Simulation summary

crystal & space group & case & theory & remark & work function φ [eV] \\
\hline
(110)-oriented cubic TiPdZnAl surface & F-43m, No. 216 & 8.7 Å film & MS-PBEl & - & 4.41 \\
(101)-oriented tetragonal TaPt surface & P4/mmm, No. 123 & 4.6 Å film & HSE06 & - & 4.73 \\
(101)-oriented tetragonal Y3RuNi2 surface & P4/mmm, No. 123 & 12.7 Å film & LDA & - & 2.89 \\
NiCu4 & - & (110) film, about 8 Å thick ({210} on the underlying cubic axes), with Ir for the outermost Cu & PBEsol & - & 4.93 \\
(101)-oriented tetragonal Mg2Sc2Co surface & I4/mmm, No. 139 & 12.3 Å film & PBEsol & - & 3.08 \\
MgZr2Pt & P4mm & (110) surface, 11.7 Å film & r2SCAN & - & 3.87 \\
MgIn8 & - & (001) thin film, about 10 Å thick, with Ga for the outermost In & PBEsol & doubtful & 4.04 \\
(100)-oriented tetragonal BaSr3Pd surface & I4mm, No. 107 & 12.1 Å film & optPBE-vdW & - & 2.66 \\